Computed values

NiHfO3 (R3c, no. 161) by DFT-HSE06 => theoretical minimum direct energy gap 5.222 eV, largest local spin magnetic moment μ_spin 1.689 μ_B
TaVCN (Pmm2, no. 25), under 4 GPa by DFT-PBE => electronic density of states near the Fermi level (within about 0.2 eV) 0.714 states/eV per atom, Fermi-surface average of v_F 2.708 10⁵ m/s
ordered InP0.2As0.4Sb0.4 (R3m, no. 160), under 1 GPa by PBE+D3(BJ) => atomic volume 30 A^3/atom
tetragonal BaNi2As2 (I4/mmm, no. 139), uniaxially strained by -1.2% along [110] by MACE-MPA-0 (machine-learned potential) => atomic volume 20 A^3/atom
TaMo3S8 (P-6m2), +1.5% biaxial strain in the (0001) plane by GFN1-xTB (tight binding) (remark: doubtful: it relaxed to a cell whose proportions differ from the given one's by over 8%) => electronic density of states near the Fermi level (within about 0.4 eV) 0.228 states/eV per atom, energy difference ΔE with respect to the unstrained lattice 4.697 meV/atom, average in-plane stress (σ_xx + σ_yy)/2 (tensile > 0) 2.724 GPa
Al3As2Sb (P3m1), +0.75% uniaxial strain along [0001] by DFT-PBEsol => lattice parameter along the a axis 4.124 Å, lattice parameter c 10.21 Å, density 3.891 g/cm³, mean distance to the closest neighbouring atom 2.499 Å, shortest As nearest-neighbour distance 2.470 Å, d_max from As to its first coordination shell 2.506 Å
LiRh (P-6m2, no. 187), under biaxial strain of -2% in the (0001) plane by DFT-PBEsol => lattice parameter along the a axis 2.583 Å, lattice parameter c 4.379 Å, density 7.210 g/cm³, mean distance to the closest neighbouring atom 2.583 Å, shortest Rh nearest-neighbour distance 2.583 Å, d_max from Rh to its first coordination shell 2.649 Å [observed: unstrained LiRh (LiRh type, P-6m2): a = 2.649, c = 4.359 Å]
HfSnSe2S2, free-standing 2D crystal, +1.6% in-plane uniaxial strain perpendicular to the shortest lattice vector, other dimensions fixed by DFT-HSE06 (remark: doubtful) => VBM depth below vacuum 6.5 eV
Sn2SSe (R-3m) by DFT (LDA) (remark: without LO-TO splitting) => highest optical phonon frequency at Γ 185 cm^-1
Hf2TiVN4 (P2/m, no. 10) by MACE-MPA-0 (machine-learned potential) => bulk elastic modulus 233 GPa
CuInSn2P4 (I-4), +1.2% uniaxial strain along [001] by DFT-PBE => atomic volume 25 A^3/atom
anticotunnite caesium sulfide by mBJ => theoretical bandgap 3.8 eV
aluminium niobate (Cmmm, no. 65), under biaxial strain of +1% in the (001) plane by PET-OMat-S (machine-learned potential) => atomic volume 11 A^3/atom
AgScSb2O7 (I-4m2), at 2.5 GPa by r2SCAN0 => theoretical bandgap 1.8 eV
BaPbSn2O6 (P4/nbm, no. 125) by HSE06@PBE => theoretical bandgap 2.3 eV
Ba2LaCu3O7 (Pmmm), +3% biaxial strain in the (001) plane, other dimensions held by DFT-PBEsol (remark: doubtful) => electronic density of states near the Fermi level (within about 0.4 eV) 0.417 states/eV per atom, energy difference ΔE with respect to the unstrained lattice 22.45 meV/atom
ordered GeSe0.25S1.75, free-standing 2D crystal by DFT-r2SCAN => theoretical minimum direct energy gap 0.895 eV
BaAl2 (Fd-3m) by DFT-r2SCAN => atomic volume 26 A^3/atom
potassium germanium iodide (Pm-3m, no. 221) by PBE0 => theoretical bandgap 1.3 eV
FeIr (R-3m, no. 166), under biaxial strain of -3% in the (0001) plane by DFT-PBE (remark: doubtful: the average over energy may be far from the value at the Fermi level itself, and can even change the other way) => electronic density of states near the Fermi level (within about 0.4 eV) 0.839 states/eV per atom
MoRu3 (P3m1, no. 156), uniaxially strained by +1% along [0001] by PET-OMAD-S (machine-learned potential) => energy difference ΔE with respect to the unstrained lattice 1.740 meV/atom, uniaxial stress (+ tensile, − compressive) 4.129 GPa
ScSnSbTe4, free-standing 2D crystal by DFT-PBE (remark: doubtful) => VBM depth below vacuum 4.5 eV
ordered Si0.5Ge0.5 (P6_3/mmc, no. 194) by DFT-r2SCAN => atomic volume 18 A^3/atom
HfWTaC3 (P3m1, no. 156) by PET-OMAD-S (machine-learned potential) => single-crystal elastic constant C44 212.8 GPa, Poisson's ratio (Voigt–Reuss–Hill average) 0.264, polycrystalline longitudinal sound velocity 5.998 km/s, isotropic aggregate V_S 3.395 km/s, Debye characteristic temperature from elastic data 504.4 K